Calculated properties

With scalar-relativistic PBE0, we obtain for an isolated pair of neutral Ne and Ta atoms (lowest electronic state found, relative to the separate atoms) (remark: not checked against measurements; lacks spin-orbit coupling, which matters here) an interaction energy at a separation of 0.8 Å of 193.1 eV, an interaction energy at a separation of 0.9 Å of 119.5 eV, an interaction energy at a separation of 1 Å of 76.22 eV, an interaction energy at a separation of 1.1 Å of 49.28 eV, an interaction energy at a separation of 1.2 Å of 32.03 eV and an interaction energy at a separation of 1.3 Å of 20.88 eV.